Computed values

When the anatase phase of TiO2 ((001) film at 50% of the full misfit strain on LaNiO3, space group I41/amd) is calculated with r²SCAN+rVV10 (remark: not checked against measurements), the strain-induced energy change ΔE from the zero-stress state is 1.0 meV per formula unit, the in-plane stress (σxx + σyy)/2 (tensile positive) is 1.3 GPa and the biaxial misfit strain (+ tensile, − compressive) is 0.41 %.
When the perovskite compound SrTiO3 (epitaxial (110) film, 0% in-plane biaxial strain, R3c symmetry) is calculated with DFT (PBEsol) (remark: not checked against measurements; its symmetry isn't settled), the strain-induced energy change ΔE from the zero-stress state is 0.0 meV per formula unit and the in-plane stress (σxx + σyy)/2 (tensile positive) is -0.1 GPa.
We ran DFT (PBEsol) on MgO in the rock-salt structure with Be occupying 2 of the 16 Mg sites in the cell (single SQS, (001) film under -1% biaxial strain, space group P1) (remark: not checked against measurements) and found that its strain-induced energy change ΔE from the zero-stress state is 3.1 meV per formula unit and its in-plane stress (σxx + σyy)/2 (tensile positive) is -2.7 GPa.
We ran DFT (LDA) on Ge-substituted rutile TiO2 (1 Ge_Ti per 8-f.u. cell) (epitaxial (001) film, +2% in-plane biaxial strain, C2/m symmetry) (remark: not checked against measurements) and found that its strain-induced energy change ΔE from the zero-stress state is 27.7 meV per formula unit and its in-plane stress (σxx + σyy)/2 (tensile positive) is 7.0 GPa.
When rutile TiO2 with 1 Al for Ti and 1 Ta for Ti in 8 formula units (lowest arrangement found, (110) film at -2% biaxial strain, space group Cm) is calculated with DFT (LDA) (remark: not checked against measurements; for one orientation of the dopants), the strain-induced energy change ΔE from the zero-stress state is 47.7 meV per formula unit and the in-plane stress (σxx + σyy)/2 (tensile positive) is -13.0 GPa.
We ran r²SCAN+rVV10 on perovskite SrTiO3 with 4 Ca for Sr in 8 formula units (one quasi-random cell, (001) film at +2% biaxial strain, space group Pm) (remark: not checked against measurements; the perovskite cell's tilts and polarity may come from its cation order; for one orientation of the dopants) and found that its strain-induced energy change ΔE from the zero-stress state is 28.3 meV per formula unit.
When anatase TiO2 with 1 Zr for Ti in 8 formula units ((101) film at -2% biaxial strain, space group Cm) is calculated with DFT (PBEsol) (remark: not checked against measurements), the strain-induced energy change ΔE from the zero-stress state is 21.6 meV per formula unit and the in-plane stress (σxx + σyy)/2 (tensile positive) is -4.7 GPa.
We ran r²SCAN+rVV10 on rutile-structured TiO2 with 2 aluminum substituted for titanium and 1 missing oxygen atom per 8 formula units (most stable candidate in the search, -1% biaxially strained (110) layer with monoclinic Cm symmetry) (remark: not checked against measurements) and found that its strain-induced energy change ΔE from the zero-stress state is 10.1 meV per formula unit and its in-plane stress (σxx + σyy)/2 (tensile positive) is -5.5 GPa.
When Hf-substituted rutile TiO2 (1 Hf_Ti per 8-f.u. cell) (coherently strained (001) film, biaxial ε∥ = +2%, P1 symmetry) is calculated with DFT (PBEsol) (remark: not checked against measurements), the strain-induced energy change ΔE from the zero-stress state is 24.2 meV per formula unit and the in-plane stress (σxx + σyy)/2 (tensile positive) is 5.6 GPa.
When rock-salt MgO with 1 Be for Mg in 16 formula units ((001) film at +2% biaxial strain, space group Cm) is calculated with r²SCAN+rVV10 (remark: not checked against measurements), the strain-induced energy change ΔE from the zero-stress state is 13.6 meV per formula unit and the in-plane stress (σxx + σyy)/2 (tensile positive) is 5.7 GPa.
When rutile TiO2 ((101) film at -3% biaxial strain, space group P21/c) is calculated with r²SCAN+rVV10 (remark: not checked against measurements), the strain-induced energy change ΔE from the zero-stress state is 74.2 meV per formula unit and the in-plane stress (σxx + σyy)/2 (tensile positive) is -13.4 GPa.
When MgO in the rock-salt structure with Be occupying 4 of the 16 Mg sites in the cell (single SQS, (111) film under -2% biaxial strain, space group P1) is calculated with DFT (PBEsol) (remark: not checked against measurements; for one orientation of the dopants), the strain-induced energy change ΔE from the zero-stress state is 13.2 meV per formula unit and the in-plane stress (σxx + σyy)/2 (tensile positive) is -5.1 GPa.